Calculated properties

crystal; system; functional; remark; additional s electron count in the atom's sphere compared with its defect-free value
amorphous InGaZnO4 with a low mass density of 5.53 g cm⁻³; "In atom (with a share of the trapped electrons; neighbours O at 2.13, 2.15, 2.19 and 2.35 Å; nearest metal In at 3.10 Å; 1.92 Å from the defect) at an O vacancy (charge 0; the missing O was bonded to 2 In and 2 Zn; nearest metals In at 1.6 Å, In at 1.9 Å, Zn at 2.4 Å, Zn at 3.1 Å and Ga at 3.6 Å)"; DFT-r2SCAN; a learned potential made the glass; 0.07
amorphous mixed oxide of indium, gallium and zinc in the atomic proportions 2:1:2; "Ga atom (with a share of the trapped electrons; neighbours O at 1.86, 1.90, 1.91 and 1.99 Å; nearest metal In at 2.65 Å; 2.7 Å from the defect) at interstitial H (charge -1; as a hydroxyl; nearest metals Zn at 2.3 Å, In at 2.5 Å, Zn at 2.5 Å, In at 2.6 Å and Ga at 2.7 Å)"; DFT-r2SCAN; "a learned potential made the glass; it may ionize in a larger cell; metals trap two of the electrons, and in HSE06 such forms are almost never as stable as charge +1; includes a lasting rearrangement of the glass"; 0.06
amorphous mixed oxide of indium, gallium and zinc in the atomic proportions 1:3:2; "In atom (with a share of the trapped electrons; neighbours O at 2.21, 2.28 and 2.37 Å; nearest metal Zn at 3.04 Å; 4.13 Å from the defect) at interstitial H (charge -1; as a hydroxyl; nearest metals Ga at 2.4 Å, Zn at 2.6 Å, In at 3.0 Å, Ga at 3.1 Å and Zn at 3.3 Å)"; DFT-r2SCAN; "a learned potential made the glass; metals trap two of the electrons, and in HSE06 such forms are almost never as stable as charge +1; includes a lasting rearrangement of the glass"; 0.37
amorphous mixed oxide of indium, gallium and zinc in the atomic proportions 2:1:1; "In atom (with a share of the trapped electrons; neighbours O at 2.12, 2.19, 2.26 and 2.32 Å; nearest metal Ga at 2.67 Å; 1.79 Å from the defect) at an O vacancy (charge 0; the missing O was bonded to 3 In and 1 Ga; nearest metals In at 1.8 Å, Ga at 1.9 Å, In at 2.6 Å, In at 3.4 Å and In at 3.6 Å)"; DFT-r2SCAN; a learned potential made the glass; 0.10
amorphous mixed oxide of indium, gallium and zinc in the atomic proportions 5:1:6; "In atom (with a share of the trapped electrons; neighbours O at 2.17, 2.18, 2.21 and 2.52 Å; nearest metal Zn at 2.73 Å; 3.26 Å from the defect) at interstitial H (charge -1; as a hydroxyl; nearest metals Zn at 2.3 Å, In at 2.6 Å, In at 2.8 Å, Zn at 2.9 Å and In at 2.9 Å)"; DFT-r2SCAN; "a learned potential made the glass; it may ionize in a larger cell; metals trap two of the electrons, and in HSE06 such forms are almost never as stable as charge +1"; 0.15
amorphous mixed oxide of indium, gallium and zinc in the atomic proportions 4:2:3; "In atom (with a share of the trapped electrons; neighbours O at 2.16, 2.18, 2.25 and 2.38 Å; nearest metal Zn at 2.70 Å; 5.1 Å from the defect) at interstitial H (charge -1; as a hydroxyl; nearest metals In at 2.4 Å, In at 2.5 Å, Ga at 2.9 Å, Ga at 2.9 Å and In at 3.1 Å)"; DFT-r2SCAN; "a learned potential made the glass; it may ionize in a larger cell; metals trap two of the electrons, and in HSE06 such forms are almost never as stable as charge +1; includes a lasting rearrangement of the glass"; 0.18
amorphous In-Ga-Zn oxide (In:Ga:Zn = 2:3:1); "In atom (with a share of the trapped electrons; neighbours O at 2.12, 2.17, 2.33, 2.38 and 2.53 Å; nearest metal Zn at 2.70 Å; 2.52 Å from the defect) at interstitial H (charge -1; as a hydroxyl; nearest metals Ga at 2.3 Å, Ga at 2.4 Å, Ga at 2.5 Å, In at 2.5 Å and In at 2.8 Å)"; DFT-r2SCAN; "a learned potential made the glass; it may ionize in a larger cell; metals trap two of the electrons, and in HSE06 such forms are almost never as stable as charge +1"; 0.14
amorphous mixed oxide of indium, gallium and zinc in the atomic proportions 10:1:1; "In atom (with a share of the trapped electrons; neighbours O at 2.10, 2.19, 2.30, 2.37 and 2.59 Å; nearest metal In at 2.90 Å; 1.7 Å from the defect) at an O vacancy (charge 0; the missing O was bonded to 2 In and 1 Ga; nearest metals In at 1.7 Å, In at 1.8 Å, Ga at 2.2 Å, In at 3.6 Å and Zn at 3.8 Å)"; DFT-r2SCAN; "a learned potential made the glass; it may ionize in a larger cell"; 0.14
amorphous mixed oxide of indium, gallium and zinc in the atomic proportions 1:1:2; "Zn atom (with a share of the trapped electrons; neighbours O at 1.96, 2.01 and 2.10 Å; nearest metal In at 2.75 Å; 1.94 Å from the defect) at an O vacancy holding one H (charge -1; as H on metal; the missing O was bonded to 2 In and 2 Zn; nearest metals In at 1.7 Å, Zn at 1.9 Å, Zn at 2.0 Å, Zn at 2.6 Å and Zn at 3.3 Å)"; DFT-r2SCAN; "a learned potential made the glass; it may ionize in a larger cell; metals trap two of the electrons, and in HSE06 such forms are almost never as stable as charge +1; includes a lasting rearrangement of the glass"; 0.06
In-Ga-O in the amorphous phase (In:Ga at. ratio 3:1); "In atom (with a share of the trapped electrons; neighbours O at 2.10, 2.14, 2.19, 2.21 and 2.32 Å; nearest metal In at 3.00 Å; 2.23 Å from the defect) at an O vacancy (charge 0; the missing O was bonded to 3 In; nearest metals In at 1.8 Å, In at 2.2 Å, In at 2.3 Å, In at 2.8 Å and Ga at 3.8 Å)"; DFT-r2SCAN; a learned potential made the glass; 0.05
amorphous In-Zn oxide (In:Zn = 1:3); "Zn atom (with a share of the trapped electrons; neighbours O at 1.94 and 2.10 Å; nearest metal Zn at 2.40 Å; 4.4 Å from the defect) at an O vacancy holding one H (charge -1; as H on metal; the missing O was bonded to 2 In and 2 Zn; nearest metals Zn at 1.8 Å, In at 2.0 Å, In at 2.3 Å, Zn at 2.4 Å and Zn at 3.3 Å)"; DFT-r2SCAN; "a learned potential made the glass; it may ionize in a larger cell; metals trap two of the electrons, and in HSE06 such forms are almost never as stable as charge +1"; 0.14
Ga2O3 in the amorphous state; "Ga atom (with a share of the trapped electrons; neighbours O at 1.84, 1.89 and 1.94 Å; nearest metal Ga at 2.46 Å; 1.8 Å from the defect) at an O vacancy holding one H (charge -1; as H on metal; the missing O was bonded to 3 Ga; nearest metals Ga at 1.3 Å, Ga at 1.8 Å, Ga at 2.5 Å, Ga at 3.0 Å and Ga at 3.1 Å)"; DFT-r2SCAN; "a learned potential made the glass; metals trap two of the electrons, and in HSE06 such forms are almost never as stable as charge +1"; 0.11
amorphous mixed oxide of indium, gallium and zinc in the atomic proportions 1:1:4; "In atom (with a share of the trapped electrons; neighbours O at 2.06, 2.21, 2.29 and 2.31 Å; nearest metal Zn at 2.61 Å; 2.68 Å from the defect) at interstitial H (charge -1; as a hydroxyl; nearest metals Zn at 2.4 Å, Zn at 2.6 Å, Zn at 2.6 Å, Ga at 2.7 Å and In at 2.7 Å)"; DFT-r2SCAN; "a learned potential made the glass; the structure isn't a minimum in HSE06; it may ionize in a larger cell; metals trap two of the electrons, and in HSE06 such forms are almost never as stable as charge +1"; 0.16
In-Zn-O in the amorphous phase (In:Zn at. ratio 1:1); "In atom (with a share of the trapped electrons; neighbours O at 2.13, 2.18, 2.18 and 2.45 Å; nearest metal In at 2.80 Å; 5.24 Å from the defect) at interstitial H (charge -1; as a hydroxyl; nearest metals In at 2.6 Å, In at 2.6 Å, Zn at 2.7 Å, In at 2.7 Å and Zn at 2.7 Å)"; DFT-r2SCAN; "a learned potential made the glass; the structure isn't a minimum in HSE06; it may ionize in a larger cell; metals trap two of the electrons, and in HSE06 such forms are almost never as stable as charge +1; includes a lasting rearrangement of the glass"; 0.16
amorphous In-Ga-Zn oxide (In:Ga:Zn = 4:1:1); "In atom (with a share of the trapped electrons; neighbours O at 2.12, 2.14, 2.20 and 2.63 Å; nearest metal In at 2.69 Å; 2.9 Å from the defect) at interstitial H (charge -1; as a hydroxyl; nearest metals In at 2.4 Å, In at 2.4 Å, In at 2.5 Å, In at 2.9 Å and Ga at 3.0 Å)"; DFT-r2SCAN; "a learned potential made the glass; metals trap two of the electrons, and in HSE06 such forms are almost never as stable as charge +1; includes a lasting rearrangement of the glass"; 0.12
amorphous In-Ga-Zn oxide (In:Ga:Zn = 3:1:1); "Zn atom (with a share of the trapped electrons; neighbours O at 1.95, 1.99 and 2.11 Å; nearest metal Ga at 2.34 Å; 3.88 Å from the defect) at interstitial H (charge -1; as a hydroxyl; nearest metals Zn at 2.3 Å, Zn at 2.4 Å, Ga at 2.5 Å, Ga at 2.6 Å and In at 2.6 Å)"; DFT-r2SCAN; "a learned potential made the glass; it may ionize in a larger cell; metals trap two of the electrons, and in HSE06 such forms are almost never as stable as charge +1"; 0.07
In2O3 in the amorphous state; "In atom (with a share of the trapped electrons; neighbours O at 2.08, 2.11, 2.19 and 2.45 Å; nearest metal In at 2.73 Å; 3.54 Å from the defect) at interstitial H (charge -1; as a hydroxyl; nearest metals In at 2.6 Å, In at 2.7 Å, In at 2.8 Å, In at 2.9 Å and In at 3.0 Å)"; DFT-r2SCAN; "a learned potential made the glass; metals trap two of the electrons, and in HSE06 such forms are almost never as stable as charge +1; includes a lasting rearrangement of the glass"; 0.13